Calculated properties

Q: What does HSE06 give for Sc on the Cd site (Sc_{Cd}) in wurtzite CdSe (P63mc) (using elemental reference phases for the atomic chemical potentials) (remark: a hybrid suits this metal reservoir poorly; not checked against measurements)?
A: The E_form (EF at midgap) is -2.67 eV, the thermodynamically stable charge state at EF = E_VBM + Eg/2 is 1 e and the formation energy (charge +1, Fermi level at VBM) is -3.46 eV.

Q: What does rev-vdW-DF2 with HSE06 band edges give for vanadium on the Ga site in cubic Al3 Ga1 P4 (P-43m) (ordered structure, atoms exchanged with the bulk elements) (remark: not checked against measurements)?
A: The E_form (EF at midgap) is 1.27 eV and the thermodynamically stable charge state at EF = E_VBM + Eg/2 is 0.00 e.

Task: estimate the rev-vdW-DF2 with HSE06 band edges result for F on the N site (F_{N}) in sinoite (Si2ON2) (using elemental reference phases for the atomic chemical potentials) (remark: not checked against measurements).
Answer: E_form (EF at midgap) 1.08 eV

Task: estimate the r²SCAN with HSE06 band edges result for interstitial K (K_{i}) in Aurivillius-phase SrBi2Ta2O9 (Cmc21) (using elemental reference phases for the atomic chemical potentials) (remark: a lower state may be missing; not checked against measurements).
Answer: E_form (EF at midgap) 0.40 eV and thermodynamically stable charge state at EF = E_VBM + Eg/2 1 e

Q: What does r²SCAN+rVV10 with HSE06 band edges give for a Br substitutional on As in In3AlAs4 (P-43m) (an ordered alloy, with the pure elements as reservoirs) (remark: not checked against measurements)?
A: The E_form (EF at midgap) is 0.13 eV and the thermodynamically stable charge state at EF = E_VBM + Eg/2 is 2 e.

Q: What does HSE06 give for Ca on the Zn site (Ca_{Zn}) in cubic Mg1 Se8 Zn7 (F-43m) (ordered alloy, 4b site with 4 Se nearest neighbors at an average distance of 2.47 Å, chemical potentials set to those of the pure elements) (remark: not checked against measurements)?
A: The E_form (EF at midgap) is -1.48 eV, the thermodynamically stable charge state at EF = E_VBM + Eg/2 is 0.00 e and the formation energy (charge 0, Fermi level at VBM) is -1.48 eV.

Q: What does rev-vdW-DF2 with HSE06 band edges give for W on Zn's site in MgZnSe2 (P-4m2) (an ordered alloy, with the pure elements as reservoirs) (remark: not checked against measurements)?
A: The E_form (EF at midgap) is 4.33 eV and the thermodynamically stable charge state at EF = E_VBM + Eg/2 is 2 e.

Q: What does r²SCAN with HSE06 band edges give for Pd on the Hf site (Pd_{Hf}) in Hf1 O4 Zr1 (P-1) (ordered structure, atoms exchanged with the bulk elements) (remark: not checked against measurements)?
A: The E_form (EF at midgap) is 10.74 eV and the thermodynamically stable charge state at EF = E_VBM + Eg/2 is -2 e.

Q: What does HSE06 give for Pd on the Ga site (Pd_{Ga}) in CuAu-ordered GaAlAs2 (P-4m2) (ordered structure, atoms exchanged with the bulk elements) (remark: a hybrid suits this metal reservoir poorly; not checked against measurements)?
A: The E_form (EF at midgap) is 1.96 eV, the thermodynamically stable charge state at EF = E_VBM + Eg/2 is -1 e, the formation energy (charge +1, Fermi level at VBM) is 1.98 eV, the formation energy (charge 0, Fermi level at VBM) is 2.22 eV, the formation energy (charge -1, Fermi level at VBM) is 2.89 eV and the formation energy (charge -2, Fermi level at VBM) is 4.24 eV.

Task: estimate the HSE06 result for P on the As site (P_{As}) in cubic Al3 As4 In1 (P-43m) (ordered structure, atoms exchanged with the bulk elements) (remark: not checked against measurements).
Answer: E_form (EF at midgap) -0.13 eV, thermodynamically stable charge state at EF = E_VBM + Eg/2 0.00 e and formation energy (charge 0, Fermi level at VBM) -0.13 eV

Q: What does rev-vdW-DF2 with HSE06 band edges give for Zr on the Mg site (Zr_{Mg}) in cubic Mg1 Se4 Zn3 (P-43m) (ordered structure, atoms exchanged with the bulk elements) (remark: not checked against measurements)?
A: The E_form (EF at midgap) is 1.02 eV and the thermodynamically stable charge state at EF = E_VBM + Eg/2 is 2 e.

Q: What does r²SCAN with HSE06 band edges give for interstitial P (P_{i}) in zinc blende ZnS (using elemental reference phases for the atomic chemical potentials) (remark: a lower state may be missing; not checked against measurements)?
A: The E_form (EF at midgap) is 3.85 eV and the thermodynamically stable charge state at EF = E_VBM + Eg/2 is 0.00 e.